GaAlBP$_3$ [Cm] was studied in SevenNet-0 (machine-learned potential), where its frequency of the lowest Γ-point optical mode (negative values denote imaginary frequencies) equals 110.4 1/cm. Within CHGNet 0.3.0 (machine-learned potential), BaSc$_2$FeO$_6$ [R-3] is found to have a volume per atom of 14.3 Å3/atom.